Simulation summary

According to r²SCAN + spin-orbit coupling, KVOCl4 [C2] has a magnitude of the valence-band spin splitting of 3 meV and a CB spin splitting of 2 meV.
According to r²SCAN + spin-orbit coupling, monoclinic Cu2SiS3 has a magnitude of the valence-band spin splitting of 0.00 meV, a k-linear spin-splitting coefficient of the valence band of 0.06 eV Å and a CB spin splitting of 0.00 meV.
According to r²SCAN + spin-orbit coupling, Bi4GeS7 [P-3m1, no. 164] has a magnitude of the valence-band spin splitting of 0.00 meV, a k-linear spin-splitting coefficient of the valence band of 0.00 eV Å, a CB spin splitting of 0.00 meV and a linear spin-splitting coefficient of the conduction band of 0.00 eV Å.
According to r²SCAN + spin-orbit coupling, C10H6N8 [P2_1/c, no. 14] has a magnitude of the valence-band spin splitting of 0.00 meV, a k-linear spin-splitting coefficient of the valence band of 0.00 eV Å, a CB spin splitting of 0.00 meV and a linear spin-splitting coefficient of the conduction band of 0.00 eV Å.
According to r²SCAN + spin-orbit coupling, Sr6Br5Cl7 [Amm2, no. 38] has a magnitude of the valence-band spin splitting of 0.00 meV and a CB spin splitting of 0.00 meV.
At the r²SCAN + spin-orbit coupling level, C16H12N3O4Re [P-1, no. 2] shows a magnitude of the valence-band spin splitting of 0.00 meV, a k-linear spin-splitting coefficient of the valence band of 0.00 eV Å, a CB spin splitting of 0.00 meV and a linear spin-splitting coefficient of the conduction band of 0.00 eV Å.
According to r²SCAN + spin-orbit coupling, Na3AgCl4 [I4/mmm] has a magnitude of the valence-band spin splitting of 0.00 meV, a k-linear spin-splitting coefficient of the valence band of 0.00 eV Å, a CB spin splitting of 0.00 meV and a linear spin-splitting coefficient of the conduction band of 0.00 eV Å.
At the r²SCAN + spin-orbit coupling level, CaZrGeO5 [P-1, no. 2] shows a magnitude of the valence-band spin splitting of 0.00 meV, a k-linear spin-splitting coefficient of the valence band of 0.00 eV Å, a CB spin splitting of 0.00 meV and a linear spin-splitting coefficient of the conduction band of 0.00 eV Å.
At the r²SCAN + spin-orbit coupling level, C3H4AgN3 [Pna2_1, no. 33] shows a magnitude of the valence-band spin splitting of 0.00 meV and a CB spin splitting of 0.00 meV.
According to r²SCAN + spin-orbit coupling, KCuMgSe2 [P2/c, no. 13] has a magnitude of the valence-band spin splitting of 0.00 meV, a k-linear spin-splitting coefficient of the valence band of 0.00 eV Å, a CB spin splitting of 0.00 meV and a linear spin-splitting coefficient of the conduction band of 0.00 eV Å.
At the r²SCAN + spin-orbit coupling level, KAgSO4 [P63] shows a magnitude of the valence-band spin splitting of 3 meV and a CB spin splitting of 0.00 meV.
At the r²SCAN + spin-orbit coupling level, Pb2HfTiO6 [I4mm, no. 107] shows a magnitude of the valence-band spin splitting of 12 meV, a k-linear spin-splitting coefficient of the valence band of 0.38 eV Å, a CB spin splitting of 24 meV and a linear spin-splitting coefficient of the conduction band of 0.46 eV Å.